* Ca8RhPt2 in Cm, #8: r²SCAN average atomic basin volume of calcium from Bader analysis 19.9 Å³, average atomic basin volume of rhodium from Bader analysis 54.9 Å³, average atomic basin volume of platinum from Bader analysis 56.1 Å³